We ran PBEsol on AlCu2Ba (C2/m) and found that its volume is 22.2 Å³ per atom.